Computed values

Be-doped wurtzite ZnO with Be on 41.7% of cation sites, fully relaxed, single Zn28Be20O48 SQS by DFT (PBEsol) (remark: not checked against measurements) => square of the thickness-mode electromechanical coupling factor k_t 2.8 %
(110)-oriented SrTiO3/SrZrO3 perovskite superlattice, 1 + 1 cation layers per period, relaxed at zero stress, P21 by r2SCAN+rVV10 (remark: not checked against measurements) => fractional contribution of oxygen to the valence band edge 0.96, fraction of Ti character at the bottom of the conduction band 0.74, fraction of Zr character at the bottom of the conduction band 0.18
cyclo[CH(SiCl)CHCHCHCH]* ⟶ cyclo[CH(Si)CHCHCHCH]* + Cl* on CoSi2(111) with Si termination by RPBE//rev-vdW-DF2 => forward barrier E_a,fwd, referenced to the adsorbed reactant 0.49 eV
first activated complex in the rupture of the Si–N bond of Si(NHSiH3)2F–NHSiH3 (a cluster mimicking silicon nitride) by H2F3⁻ in aqueous medium, 3 further explicit waters, etchant at 1 mol/L, associative path; at this point: Si-F forms and H transfer by B3LYP-D4/C-PCM => length of the Si–N bond to the leaving group 1.709 Å, magnitude of the imaginary frequency ν‡ 146 cm-1, incipient Si–F bond length 2.504 Å, bond angle between the attacking and departing groups 79 °
low-density a-InGaZnO4 model with ρ = 5.24 g·cm⁻³, Zn atom (bonded to 4 O; 2.71 Å from the defect) at an O vacancy holding one H (charge +1; as H on metal; the missing O was bonded to 1 In, 1 Ga and 1 Zn; nearest metals Zn at 1.9 Å, In at 2.2 Å, Zn at 2.7 Å, Ga at 2.9 Å and In at 3.2 Å) by r2SCAN meta-GGA (remark: such values missed their lab check; a learned potential made the glass) => ⁶⁷Zn quadrupolar coupling constant C_Q 21.1 MHz, quadrupolar asymmetry 0.45
a-Si2N2O (NH2: 1.7 nm⁻², OH: 3.4 nm⁻², NH: 3.4 nm⁻²), reaction N-H* + MoOCl4 → N-MoOCl3* + HCl, A = 1.18 nm² per cell by rev-vdW-DF2//r2SCAN+rVV10 (remark: not checked against measurements; its edge-sharing tetrahedra may be unusually reactive; one patch of a glass that a learned potential made; other bonds change too; the slab has a lower form) => energy change of reaction from isolated reactants to adsorbed products -0.29 eV, overall reaction energy, separated reactants to separated products -0.03 eV, energy cost of desorbing the volatile by-product 0.26 eV
surface-hydroxylated α-Al2O3(0001) with bridge-bonded OH at an areal density of 15.3 nm⁻², band of the O-H stretch of OH bonded to two Al (mixed with the O-H stretch of weakly hydrogen-bonded OH bonded to two Al; one mode per cell) at the reacting site after the step O-H* + SiH2Cl2 → O-SiH2Cl* + HCl, in-plane cell area of 1.4 nm² by rev-vdW-DF2 (remark: such values missed their lab check in r2SCAN+rVV10; the product may have lower forms) => harmonic normal-mode frequency 3649 cm-1
pristine rhodium (111) substrate, S atom (in C4H9S; bonded to C, and to 3 Rh of the surface) of reacted BuSH (split into C4H9S (on Rh) and H (on Rh)), adsorbed at a surface density of 1.01 × 10¹⁴ per cm² by RPBE ΔSCF on r2SCAN+rVV10 geometries (remark: not checked against measurements; other products may be lower) => core-level S 2p3/2 binding-energy shift (relative to S bonded to H and C in gaseous BuSH, after adding the adsorbate-free surface's work function) -1.17 eV